DFT results

| Compound | Symmetry | System | Functional | Surface energy per unit area [J/m2] |
|---|---|---|---|---|
| ilmenite-type MgGeO₃ | - | (0001) facet, d_slab = 18.3 Å | GGA-PBEsol | 1.0 |
| hexagonal PdPtSi | #189 | (101̄0) facet, d_slab = 5.6 Å | GGA-PBEsol | 1.9 |
| orthorhombic ordered Ta₀.₅Nb₀.₅WO₄ | #35 | (0 1 0) facet, d_slab = 7.0 Å | GGA-PBEsol | 1.4 |
| hexagonal Pr | #194 | (0001) facet, d_slab = 5.6 Å | PET-OMat-S (machine-learned potential) | 0.6 |